DFT results

| compound | space group | system | functional | result |
|---|---|---|---|---|
| Fe2NiAlC | P4/mmm | - | MS-PBEl | D(E) averaged from about 0.2 eV below to about 0.2 eV above E_F 0.424 states/eV per atom; spin polarization ratio near the Fermi energy -10.13 %; maximum site-projected spin moment 1.076 μB |
| TaSSe | - | two-dimensional crystal | optB88-vdW | D(E) averaged from about 0.2 eV below to about 0.2 eV above E_F 0.853 states/eV per atom; mean in-plane stiffness (2D Young's modulus) 99.57 N/m |